First-principles data

- Ti₂Fe₃Al (P4/mmm, No. 123), Fe-57 Mossbauer data: r²SCAN average Mössbauer isomer shift with respect to α-iron -0.12 mm/s
- V₂FeRuAs₂ (Pm, No. 6), Fe-57 Mossbauer data: r²SCAN average Mössbauer isomer shift with respect to α-iron -0.05 mm/s
- Cd₂Fe₃O₈ (C2, No. 5), Fe-57 Mossbauer data: r²SCAN average Mössbauer isomer shift with respect to α-iron 0.10 mm/s
- Ti₆Fe₅Ru (Immm, No. 71), Fe-57 Mossbauer data: r²SCAN average Mössbauer isomer shift with respect to α-iron -0.24 mm/s
- Fe₃NiRh₆ (P2₁/m, No. 11), Fe-57 Mossbauer data: r²SCAN average Mössbauer isomer shift with respect to α-iron 0.06 mm/s
- Fe₃At₈ (C2/m, No. 12), Fe-57 Mossbauer data: r2SCAN+rVV10 average Mössbauer isomer shift with respect to α-iron 0.50 mm/s
- Fe₁₁InO₁₆ (Cmcm, No. 63), Fe-57 Mossbauer data: r²SCAN average Mössbauer isomer shift with respect to α-iron 0.62 mm/s
- Fe₆AlSi₅ (Immm, No. 71), Fe-57 Mossbauer data: r²SCAN average Mössbauer isomer shift with respect to α-iron 0.19 mm/s
- Ba₂Ac₂Fe₄O₁₁ (Cmmm, No. 65), Fe-57 Mossbauer data: r²SCAN average Mössbauer isomer shift with respect to α-iron 0.46 mm/s
- FeNiAl5 (Amm2), 57Fe Mössbauer spectrum: r²SCAN average Mössbauer isomer shift with respect to α-iron 0.07 mm/s